DFT results

ReSTe [F-43m, no. 216], (001)-oriented surface, 5.1 Å thick by r²SCAN => work function φ 4.88 eV
CrVP2 [Imm2, no. 44], (010)-oriented surface, 6.3 Å thick by DFT-LDA => work function φ 5.01 eV
Ni2CuAu5 [P2/m, no. 10] by PET-OMat-S (machine-learned potential) => bulk modulus B0 147 GPa
TiGeSi [Fdd2, no. 43] by AM05 => DOS within ~0.2 eV of EF 0.350 states/eV per atom
NiPO3 [C2/m, no. 12] by rev-vdW-DF2 (remark: not the ground state) => largest on-site spin moment 1.547 Bohr magnetons
Cs2PtH6 [Fm-3m], (110) surface, 12.5 Å film by GGA-PBEsol => E_surf 0.17 J/m2
Zn5S3Te2 [C2] by GGA-PBE => mh* (harmonic average over directions) 0.343 m_0
t-Te, I_Te, (0001)-oriented, in-plane biaxial strain of +1.2%, 1 of 27 sites doped by GGA-PBE (remark: doubtful: it includes the strain energy of another functional's geometry) => substitution energy E_sub 0.16 eV